PBEsol+DMFT run on rhombohedral MgCu2Zn2O5 in R3m, lattice fixed to that of MgCd2Zn2O5 finished: computed bandgap = 2.7 eV
hybrid DFT (HSE06) run on monoclinic Ca2CoNi2 in C2/m (remark: not the ground state) finished: computed bandgap = 0.0 eV